Simulation summary

[r2SCAN] H_i in a-InGaZnO4, charge +1, as a hydroxyl whose O is bonded to In at 2.21 Å, In at 2.22 Å, Ga at 2.23 Å, with the next O 2.56 Å from H (remark: a learned potential made the glass; this method's wavenumbers just missed their lab check): O-H stretching vibration wavenumber without anharmonic correction = 3775 cm-1, bond length d(O-H) = 0.965 Å, Bader charge of H = 0.58 e
[r2SCAN] H at an interstitial site in amorphous In-Sn-Zn oxide (In:Sn:Zn = 4:1:1 at. ratio), charge -1, as a hydroxyl whose O is bonded to In at 2.18 Å, In at 2.19 Å, with the next O 1.64 Å from H (remark: a learned potential made the glass; this method's wavenumbers just missed their lab check): O-H stretching vibration wavenumber without anharmonic correction = 3064 cm-1, bond length d(O-H) = 0.998 Å, Bader charge of H = 0.62 e